DFT results

Ni$_2$Al$_5$ (No. 166) (under biaxial strain of +1.6% in the (0001) plane, other dimensions fixed) was studied in PET-OMat-S (machine-learned potential), where its E$_{strain}$ equals 5.259 meV/atom and its mean in-plane stress σ$_∥$ (positive = tensile) equals 3.575 GPa. K$_2$AgAlCl$_6$ (No. 225) ((001) biaxial strain, ε = -0.8%) was studied in PBE, where its E$_{strain}$ equals 0.481 meV/atom and its mean in-plane stress σ$_∥$ (positive = tensile) equals -0.381 GPa. Within MACE-MPA-0 (machine-learned potential), a sheet of PbTiBr$_6$ (+0.8% uniaxial strain along the shortest lattice vector) is found to have an E$_{strain}$ of 0.081 meV/atom and an in-plane uniaxial stress (+ tensile, − compressive) of 0.055 N/m. Within PBE, NbO2 (C2/m) (-1.5% uniaxial strain along [001]) is found to have an E$_{strain}$ of 1.650 meV/atom and an axial stress under uniaxial loading (tensile positive) of -2.474 GPa. Within MACE-MPA-0 (machine-learned potential), HgSiN2 (P3m1) (-1.2% biaxial strain in the (11-20) plane) is found to have an E$_{strain}$ of 3.805 meV/atom and a mean in-plane stress σ$_∥$ (positive = tensile) of -4.058 GPa. trigonal Te (+2.4% strain along the [1-100] axis, no transverse cell relaxation) was studied in MACE-MPA-0+D3(BJ) (machine-learned potential) (remark: doubtful: it relaxed to a cell whose proportions differ from the given one's by over 8%), where its E$_{strain}$ equals 3.216 meV/atom and its axial stress under uniaxial loading (tensile positive) equals 1.352 GPa. Within LDA, Pd2SnGe (Pmn21) (-3% uniaxial strain along [100]) (remark: doubtful) is found to have an E$_{strain}$ of 2.793 meV/atom. ordered GaTe$_{0.5}$S$_{0.5}$ (No. 46) ((001) biaxial strain, ε = +0.75%) was studied in PET-OMat-S (machine-learned potential), where its E$_{strain}$ equals 0.290 meV/atom and its mean in-plane stress σ$_∥$ (positive = tensile) equals 0.185 GPa. TaNbCo6 (P4/mmm) (+1.5% shear strain between [110] and [001]) was studied in MACE-MPA-0 (machine-learned potential), where its E$_{strain}$ equals 1.259 meV/atom and its shear stress τ equals 2.207 GPa. Within MACE-MPA-0 (machine-learned potential), ordered Na$_{0.5}$Li$_{0.5}$Te (No. 194) ((0001) biaxial strain, ε = -1.5%) is found to have an E$_{strain}$ of 2.339 meV/atom and a mean in-plane stress σ$_∥$ (positive = tensile) of -0.889 GPa. Within PBEsol, Ruddlesden-Popper Sr$_2$ZrO$_4$ (ε_[110] = +1%, uniaxial) is found to have an E$_{strain}$ of 0.689 meV/atom and an axial stress under uniaxial loading (tensile positive) of 1.527 GPa. zincblende InAs (ε_[111] = -0.75%, uniaxial) was studied in PET-OMat-S+D3(BJ) (machine-learned potential), where its E$_{strain}$ equals 0.452 meV/atom and its axial stress under uniaxial loading (tensile positive) equals -0.659 GPa. SnGe4SiN8 (Pm) (-0.8% uniaxial strain along [100]) was studied in MACE-MPA-0+D3(BJ) (machine-learned potential), where its E$_{strain}$ equals 0.316 meV/atom and its axial stress under uniaxial loading (tensile positive) equals -0.986 GPa. wurtzite Si$_{0.5}$Ge$_{0.5}$ ((0001) biaxial strain, ε = -1.6%) was studied in Tersoff (force field), where its E$_{strain}$ equals 6.829 meV/atom and its mean in-plane stress σ$_∥$ (positive = tensile) equals -3.329 GPa. Within PBE, PbFCl-type BaFBr (ε_[110] = +1.2%, uniaxial) is found to have an E$_{strain}$ of 0.569 meV/atom and an axial stress under uniaxial loading (tensile positive) of 0.578 GPa. Within PET-OMAD-S (machine-learned potential), t-ZrO$_2$ (ε_[100] = +1%, uniaxial) is found to have an E$_{strain}$ of 0.800 meV/atom and an axial stress under uniaxial loading (tensile positive) of 2.354 GPa. ordered In$_{0.25}$Ga$_{0.625}$Al$_{0.125}$N (No. 156) ((0001) biaxial strain, ε = -1.6%) was studied in PET-OMAD-S (machine-learned potential), where its E$_{strain}$ equals 6.946 meV/atom and its mean in-plane stress σ$_∥$ (positive = tensile) equals -5.847 GPa. Ba$_2$ScTaO$_6$ (No. 123) ((110) biaxial strain, ε = +1%) was studied in PBE, where its E$_{strain}$ equals 2.281 meV/atom and its mean in-plane stress σ$_∥$ (positive = tensile) equals 2.713 GPa. 2H-Ag ((0001) biaxial strain, ε = -3.6%) was studied in GFN1-xTB (tight binding), where its E$_{strain}$ equals 25.08 meV/atom and its mean in-plane stress σ$_∥$ (positive = tensile) equals -6.645 GPa. ordered Hf$_{0.25}$Zr$_{0.5}$Ti$_{0.25}$O$_2$ (No. 65) ((001) biaxial strain, ε = -3%) was studied in PBE, where its E$_{strain}$ equals 25.16 meV/atom and its mean in-plane stress σ$_∥$ (positive = tensile) equals -10.92 GPa. Within PBEsol, ordered Sc$_{0.6}$Al$_{0.4}$N (No. 166) (-1.5% strain along the [0001] axis, no transverse cell relaxation) is found to have an E$_{strain}$ of 3.755 meV/atom and an axial stress under uniaxial loading (tensile positive) of -7.722 GPa. Zn8S7Te (P3m1) (-1.2% uniaxial strain along [11-20]) was studied in MACE-MPA-0 (machine-learned potential), where its E$_{strain}$ equals 0.711 meV/atom and its axial stress under uniaxial loading (tensile positive) equals -0.905 GPa. Within PBE+D3(BJ), ScTaCl$_8$ (No. 3) ((001) biaxial strain, ε = +2%) is found to have an E$_{strain}$ of 2.144 meV/atom and a mean in-plane stress σ$_∥$ (positive = tensile) of 0.603 GPa. Within PBEsol, Al$_2$GaBAs$_4$ (No. 111) ((001) biaxial strain, ε = -1.2%) is found to have an E$_{strain}$ of 2.554 meV/atom and a mean in-plane stress σ$_∥$ (positive = tensile) of -1.702 GPa. Within MACE-MPA-0 (machine-learned potential), ordered W$_{0.8}$Mo$_{0.2}$N (No. 187) (ε_[0001] = -1%, uniaxial) is found to have an E$_{strain}$ of 2.609 meV/atom and an axial stress under uniaxial loading (tensile positive) of -8.464 GPa. Within PET-OMat-S+D3(BJ) (machine-learned potential), In2PAs (F-43m) (-1.6% biaxial strain in the (001) plane) is found to have an E$_{strain}$ of 3.508 meV/atom and a mean in-plane stress σ$_∥$ (positive = tensile) of -1.293 GPa. Within PBEsol, HfWO$_4$ (No. 7) (+4.5% shear deformation between [001] and [010]) is found to have an E$_{strain}$ of 8.806 meV/atom and a shear stress τ of 5.770 GPa. Within PBE, a sheet of Sb$_3$GaSe$_4$Te$_2$ (under an in-plane biaxial strain of -0.5%) is found to have an E$_{strain}$ of 0.191 meV/atom and an avg. in-plane σ$_{2D}$ (tension > 0) of -0.241 N/m. NbWMoSi$_6$ (No. 42) ((001) biaxial strain, ε = +0.8%) was studied in PET-MAD-S 1.6 (machine-learned potential), where its E$_{strain}$ equals 2.609 meV/atom and its mean in-plane stress σ$_∥$ (positive = tensile) equals 3.714 GPa. InGaZnO$_4$ (No. 160) (ε_[0001] = -1.5%, uniaxial) was studied in PBEsol, where its E$_{strain}$ equals 1.509 meV/atom and its axial stress under uniaxial loading (tensile positive) equals -2.616 GPa. Within rigid-ion Morse (force field), Ba$_3$SnTi$_2$O$_9$ (No. 123) (ε_[001] = +1.6%, uniaxial) is found to have an E$_{strain}$ of 1.664 meV/atom and an axial stress under uniaxial loading (tensile positive) of 2.479 GPa. Y4Bi3Sb (Pm-3m) (+4.5% shear strain between [110] and [001]) was studied in optB88-vdW (remark: doubtful), where its E$_{strain}$ equals 3.071 meV/atom.